Calculated properties

Q: What does r2SCAN+rVV10 give for La₄RhIrTe₂ (#10)?
A: The La 5d PDOS per atom integrated over occupied states is 2.0, the centre of gravity of the occupied La 5d states with respect to the Fermi energy is -2.63 eV, the La 4f PDOS per atom integrated over occupied states is 0.2, the centre of gravity of the occupied La 4f states with respect to the Fermi energy is -2.14 eV, the Rh 4d PDOS per atom integrated over occupied states is 8.4 and the centre of gravity of the occupied Rh 4d states with respect to the Fermi energy is -2.31 eV.